DFT results

Task: estimate the DFT (LDA) result for a (010) slab of Al2CO (aluminum monoxycarbide) [Ima2] (7.8 Å slab).
Answer: VBM depth below vacuum 4.46 eV

Task: estimate the DFT-PBEsol result for the (11-20) surface of 4H-ZnS [P63mc] (7.6 Å film).
Answer: VBM depth below vacuum 6.18 eV
In experiments on ZnS (phase not stated), the ionisation energy is 7.6 eV.

Q: What does DFT-PBEsol give for a (010) slab of Al2Ga2P2AsSb [Cm] (10.0 Å slab)?
A: The VBM depth below vacuum is 5.10 eV.

Q: What does DFT-PBE give for a (11-20) slab of Ga2AlP3 [P3m1] (3.8 Å slab)?
A: The VBM depth below vacuum is 5.75 eV.

Q: What does HSE06@PBE give for an isolated sheet of ordered W0.5Mo0.5Se2 [Cc] (1L)?
A: The VBM depth below vacuum is 5.33 eV.

Task: estimate the DFT-r2SCAN result for the (0001) surface of hexagonal Na3Sb [P63/mmc] (4.8 Å film).
Answer: VBM depth below vacuum 2.80 eV
Experimentally, Na3Sb (P63/mmc) has an ionisation energy of 3.1 eV (film, effective photoemission threshold of photocathode).

Q: What does PBEsol+D3(BJ) give for an isolated sheet of BiInTe3 [C2/m] (2 ML) (remark: doubtful: the cells may differ in a second way, such as a distortion that only some of them made, so their differences needn't come from the stated change)?
A: The VBM depth below vacuum is 5.24 eV.

Q: What does PBE+D3 give for a sheet of BiSbSTe2 [R3m] (2 layers) (remark: doubtful)?
A: The VBM depth below vacuum is 4.95 eV.

Task: estimate the DFT-r2SCAN result for the (0001) surface of corundum-type In2O3 [R-3c] (7.3 Å film).
Answer: VBM depth below vacuum 6.73 eV
In the lab, In2O3 (Ia-3) shows an ionisation energy of 8.15 eV.

Q: What does HSE06@PBE give for the (11-20) surface of CaFCl [P63/mmc] (7.9 Å film)?
A: The VBM depth below vacuum is 8.21 eV.

Task: estimate the HSE06@PBE result for a (001) slab of beta-GaAlO3 [C2/m] (11.2 Å slab).
Answer: VBM depth below vacuum 8.37 eV

Q: What does DFT-r2SCAN give for the (110) surface of SnGe [F-43m] (6.5 Å film, hydrogen-capped)?
A: The VBM depth below vacuum is 4.75 eV.